Simulation summary

Sr3AgAsTe2 (space group P6_3/mmc) was studied in DD-RSH-CAM with spin-orbit coupling, where its calculated E_g equals 1.41 eV.
An interstitial H atom in Ga9As8N (space group P1) was studied in a hydrogen-like model (on r2SCAN's band mass) (remark: a hydrogen-like estimate), where its donor CTL below the CB minimum equals 0.01 eV and its deepest defect level measured from the nearest band edge equals 0.01 eV.
Fe3Ni4Al (space group I4/mmm) was studied in r2SCAN meta-GGA, where its magnetic moment per atom equals 1.37 μB per atom.
Within r2SCAN meta-GGA, ScIn3(PO4)4 (space group P-4m2) is found to have a ρ of 4.89 g/cm^3, an energy above the convex hull of competing phases of 28 meV/atom and an atomization energy per atom of 5.38 eV per atom.